With HSE06, we obtain for ZrTiWSi2 (Cmmm) an E_form of -0.76 eV atom⁻¹.

Calculations on BaLaCuS3 (Cmcm) with WC (remark: doubtful: it includes the strain energy of another functional's geometry) yield an E_form of -1.85 eV atom⁻¹.

Calculations on Sc2Mn2Fe3CoC2 (Fmmm, No. 69) with PBEsol yield an E_form of -0.24 eV atom⁻¹.

With MS0, we obtain for Ag8In3 (C2/m, No. 12) (remark: doubtful: it includes the strain energy of another functional's geometry) an E_form of -0.08 eV atom⁻¹.

With r2SCAN+SOC, we obtain for Hf2Ag7Au (Amm2) (remark: doubtful: it includes the strain energy of another functional's geometry) an E_form of 0.02 eV atom⁻¹.

With r2SCAN, we obtain for ScGa2AlO6 (C2/c, No. 15) an E_form of -2.80 eV atom⁻¹.

With r2SCAN+SOC, we obtain for Pb2Cd2S3Te (Cm, No. 8) (remark: doubtful: it includes the strain energy of another functional's geometry) an E_form of -0.55 eV atom⁻¹.

With HSE06, we obtain for Sr2MnO3F (P4/nmm) (remark: not the ground state; doubtful: it includes the strain energy of another functional's geometry) an E_form of -2.80 eV atom⁻¹.

Calculations on Fe2RuCo5Ni2 (Cm) with BEEF-vdW (remark: doubtful: it includes the strain energy of another functional's geometry) yield an E_form of 0.10 eV atom⁻¹.

With HSE06, we obtain for In2AlAs2Sb (I-4m2, No. 119) an E_form of -0.35 eV atom⁻¹.

Calculations on Ba5Ca (P4/mmm, No. 123) with HSE06 (remark: doubtful: it includes the strain energy of another functional's geometry) yield an E_form of 0.01 eV atom⁻¹.

With r2SCAN, we obtain for Ba3Sc4O9 (R-3m) an E_form of -3.56 eV atom⁻¹.

Calculations on La12AgAu2Zn6Al3 (C2) with r2SCAN yield an E_form of -0.42 eV atom⁻¹.

With HSE06, we obtain for Bi3Se3O (P63/m) (remark: doubtful: it includes the strain energy of another functional's geometry) an E_form of -0.45 eV atom⁻¹.

Calculations on Zn4CdIn3Ga4 (I4mm, No. 107) with r2SCAN+D3(BJ)-ATM yield an E_form of 0.08 eV atom⁻¹.

With LDA, we obtain for GaAl2N3 (I-4m2, No. 119) (remark: doubtful: it includes the strain energy of another functional's geometry) an E_form of -1.35 eV atom⁻¹.